Simulation summary

Ta(CH2)(CH3)2Cl2 adsorbed on Si-terminated TaSi2(10-12) / rev-vdW-DF2 / longest Ta-C bond length within the adsorbate: 2.26 Å / C-H bond length within the adsorbate: 1.16 Å / longest Ta-Cl bond length within the adsorbate: 2.78 Å